DFT results

Zr(0001) on NbSi2(0001) (C40 structure) by r2SCAN+rVV10 (remark: this method failed its lab check) → work of separation (WoS) 4.27 J/m², work of adhesion (limited to the metal's work of cohesion) 3.90 J/m², contact angle (CA) 0 degrees
Er3Si5 on ZnS(110) by r2SCAN with HSE06 band edges (remark: this method failed a lab check: a barrier's change between two contacts on one III–V crystal; this method failed a lab check: a barrier's change between two nitrides or other such compounds on Si or Ge; 4f levels left out) → n-type Schottky barrier 1.15 eV, p-type Schottky barrier 2.21 eV
Cmcm SrSn(010) on F-43m InSb(110) by r2SCAN+rVV10 with HSE06 band edges (remark: this method failed a lab check: a barrier's change between two metals on one substrate) → n-type Schottky barrier -0.06 eV, p-type Schottky barrier 0.15 eV
crystalline W3VC4 on an a-ZrO2 substrate, with 2 O/nm² at the interface by r2SCAN with HSE06 band edges (remark: a learned potential made the glass; doubtful) → p-type Schottky barrier 3.283 eV